Computed values

HSE06 ΔSCF on r²SCAN geometries predicts that an O atom (neighbours Ga at 1.81 Å (which has 4 O), Zn at 1.89 Å (4 O), Zn at 1.93 Å (4 O)) in amorphous InGaZnO4 with a low mass density of 4.75 g cm⁻³ (defect-free, quenched sample 8) (remark: not checked against measurements; a learned potential made the glass) has a ΔEB(O 1s) with respect to the pristine-film O average of -0.50 eV.

HSE06 ΔSCF on r²SCAN+rVV10 geometries predicts that an O atom (in C2F3O2; bonded to C) of reacted CF3COOH (split into C2F3O2 (on Si) and H (on O)) on dried amorphous SiO2 surface with strained, exposed Si and a free OH density of 1.4 nm⁻² (coverage 0.69 per nm²) (remark: not checked against measurements; one small patch, and a learned potential made the glass; the surface is metastable, as it has a lower form; other products may be lower) has an O 1s core-level shift with respect to C-bound O in gaseous CF3COOH of -0.61 eV.